{"compound": "GaN", "system": "nearest-neighbor Ge_Ga–F_i pair, defect charge 0, Cs point symmetry", "method": "r²SCAN", "remark": "further local modes may be missing", "bond length r(F–Ge) in the defect centre [Å]": 1.946, "total magnetic moment (spin contribution) [μ_B]": 0}